Computed values

r2SCAN+rVV10 gives a freestanding (100)-oriented nonpolar Pbcn Hf0.5Zr0.5O2 thin film with a thickness of 6 cation layers (indices defined for lattice constants 4.9, 5.7, 5.2 Å, hafnium and zirconium occupying alternate planes, double-sided adsorption with 1 H2O per side in a 30 Å² cell) (remark: not checked against measurements) a magnitude of the cation off-centring relative to the anions, parallel to the surface, at the centre of the film of 0.023 angstrom and a magnitude of the relative cation–anion displacement along the surface normal in the middle of the slab of 0.000 angstrom.